Computed values

Formula  System  Method  Remark  Thermochemical threshold energy at 0 K [eV]
gas-phase ion-pair formation e⁻ + AuMe(CNMe) → Au(CNMe)⁺ + CH3⁻ + e⁻  CNMe: methyl isocyanide  ωB97M-V//ωB97X-D3(BJ)  not checked against measurements  9.60
dissociative electron ionization of gaseous (CF3CO)2O to CF3C(O)OCO⁺ (as an ion–neutral complex), CF3 and 2 electrons  parent molecule: trifluoroacetic anhydride  PBE0-D3(BJ)//ωB97X-D3(BJ)  -  11.16
the gas-phase dissociative ionization e⁻ + HfCl4(C2H4) → HfCl4⁺ + C2H4 + 2 e⁻  -  ωB97M-V//ωB97X-D3(BJ)  not checked against measurements  11.62
the gas-phase dissociative ionization e⁻ + ScH(vinyl)2 → Sc(vinyl)2⁺ + H + 2 e⁻  -  PBE0-D3(BJ)//ωB97X-D3(BJ)  not checked against measurements  8.55
gas-phase dissociative electron attachment e⁻ + ZnEt(iPr) → ZnEt⁻ + iPr  -  B2GP-PLYP-D3(BJ)//ωB97X-D3(BJ)  not checked against measurements  1.82
gas-phase dissociative ionization e⁻ + Si(NMe2)2(NEtMe) → Si(NMe2)2 + NEtMe⁺ (rearranged) + 2 e⁻  -  PBE0-D3(BJ)//ωB97X-D3(BJ)  not checked against measurements  7.29
N atom elimination upon electron attachment to isolated CH2FCN yielding CH2FC⁻ as fragments held weakly together  parent molecule: fluoroacetonitrile  r2SCAN-D4//ωB97X-D3(BJ)  not checked against measurements  4.27
electron-attachment-induced fragmentation of vapor-phase InBrI into InI⁻ and neutral Br  -  PBE0-D3(BJ)//ωB97X-D3(BJ)  not checked against measurements  0.92
gas-phase dissociative ionization e⁻ + ZrEtCl2 → ZrEtCl + Cl⁺ + 2 e⁻  -  ωB97M-V//ωB97X-D3(BJ)  not checked against measurements; a ground state's spin is unsure  18.38
the gas-phase dissociative electron attachment e⁻ + ReO2Br → ReO2 + Br⁻  -  ωB97M-V//ωB97X-D3(BJ)  not checked against measurements  0.84
gas-phase negative-ion formation process GaO + e⁻ → O + Ga⁻  -  ωB97M-V//ωB97X-D3(BJ)  not checked against measurements; an atom's spin-orbit lowering may be too small  3.85
gas-phase ion-pair formation e⁻ + Mn(iPr-amd) → Mn⁺ + iPr-amd⁻ + e⁻  iPr-amd: N,N'-diisopropylacetamidinato  ωB97M-V//ωB97X-D3(BJ)  not checked against measurements  8.21
gas-phase dissociative ionization e⁻ + Si2 → Si⁺ + Si + 2 e⁻  parent molecule: disilicon  r2SCAN-D4//ωB97X-D3(BJ)  not checked against measurements  11.64
gas-phase dissociative attachment (e + Zr(SH) → SH + Zr⁻)  -  B2GP-PLYP-D3(BJ)//ωB97X-D3(BJ)  not checked against measurements; a ground state's spin is unsure; an atom's spin-orbit lowering may be too small; the neutral has a lower form  3.26
the gas-phase dissociative ionization e⁻ + MoHF4 → MoF4⁺ + H + 2 e⁻  -  B2GP-PLYP-D3(BJ)//ωB97X-D3(BJ)  not checked against measurements  11.16
the gas-phase dissociative electron attachment e⁻ + TiEtCl2 → TiEtCl + Cl⁻  -  B2GP-PLYP-D3(BJ)//ωB97X-D3(BJ)  not checked against measurements  1.35
gas-phase dissociative electron attachment e⁻ + Ta(NtBu)(NH2)3 → Ta(NtBu)(NH2)2⁻ + NH2  -  r2SCAN-D4//ωB97X-D3(BJ)  not checked against measurements  3.86
the gas-phase dissociative ionization e⁻ + NiO → Ni⁺ + O + 2 e⁻  -  ωB97M-V//ωB97X-D3(BJ)  not checked against measurements; unsure, as CCSD(T) disagrees; the double hybrid and the other functionals disagree  11.15
the gas-phase dissociative ionization e⁻ + Ge(allyl)Me3 → GeMe3⁺ + allyl + 2 e⁻  -  PBE0-D3(BJ)//ωB97X-D3(BJ)  not checked against measurements  8.93
the gas-phase dissociative ionization e⁻ + GeF(NH2) → GeF⁺ + NH2 + 2 e⁻  -  CCSD(T)//ωB97X-D3(BJ)  not checked against measurements  11.40
the gas-phase dissociative ionization e⁻ + SnH2(OMe)2 → SnH2(OMe)⁺ + OCH3 + 2 e⁻  -  ωB97M-V//ωB97X-D3(BJ)  not checked against measurements  10.60
Zr(NCO)3⁻ + NCO channel of dissociative attachment to Zr(NCO)4 in the gas phase  -  B2GP-PLYP-D3(BJ)//ωB97X-D3(BJ)  not checked against measurements; a ground state's spin is unsure; spin-contaminated  3.89
dissociative electron attachment to gas-phase C2H3Cl yielding Cl⁻ and C2H3  parent molecule: chloroethylene  r2SCAN-D4//ωB97X-D3(BJ)  not checked against measurements  0.34
the gas-phase dissociative ionization e⁻ + SiClBr2 → SiClBr⁺ + Br + 2 e⁻  -  ωB97M-V//ωB97X-D3(BJ)  not checked against measurements  11.41